Computed values

SiV2MoO10, two-dimensional structure, uniaxial ΔL/L_0 = +3% along the in-plane direction orthogonal to a shortest lattice vector | LDA | electron affinity χ 6.60 eV
LaAu2Si2 (I4/mmm), -1.5% equibiaxial strain in (001) | PBEsol | calculated bandgap energy 0.00 eV